DFT results

HISS+SOC predicts that Sc3GeTe2 (P-3m1) (on the lattice of Y3GeTe2) has an electronic density of states near the Fermi level (within about 0.2 eV) of 0.451 states/eV per atom.

hybrid DFT (HSE06) gives orthorhombic TaMoAsP (Imm2, No. 44) (in the TaNbAsP lattice) an electronic density of states near the Fermi level (within about 0.2 eV) of 0.298 states/eV per atom and a ⟨v_F⟩ of 5.714 10⁵ m/s.

DFT (PBEsol) gives Nb4GaC2P (P-6m2) (remark: doubtful: the average over energy may be far from the value at the Fermi level itself, and can even change the other way) an electronic density of states near the Fermi level (within about 0.2 eV) of 0.372 states/eV per atom.

hybrid DFT (HSE06) predicts that ε-Ag₃Sn (Pmmn, No. 59) ((001) plane strained biaxially by +2%) has an electronic density of states near the Fermi level (within about 0.2 eV) of 0.205 states/eV per atom and an average in-plane stress (tensile positive) of 2.011 GPa.

HSEsol gives cubic NiGaP (F4̄3m, No. 216) (in the NiAlP lattice) an electronic density of states near the Fermi level (within about 0.2 eV) of 0.200 states/eV per atom and a largest on-site spin moment of 0.000 μ_B.

DFT (LDA) predicts that cubic La₃SnO (Pm3̄m, No. 221) ((001) plane strained biaxially by +1.6%) has an electronic density of states near the Fermi level (within about 0.2 eV) of 0.931 states/eV per atom, an elastic strain energy of 5.961 meV atom⁻¹ and an average in-plane stress (tensile positive) of 2.204 GPa.

DFT (r2SCAN) predicts that HfZr3Ga2 (Fmm2) has an electronic density of states near the Fermi level (within about 0.2 eV) of 0.902 states/eV per atom, an isotropically averaged Drude plasma energy of 3.976 eV and a ρ × λ (directional average) of 12.74 10⁻¹⁶ Ω m².

DFT (LDA) predicts that BaMgPt2In (I-4m2) has an electronic density of states near the Fermi level (within about 0.2 eV) of 0.463 states/eV per atom.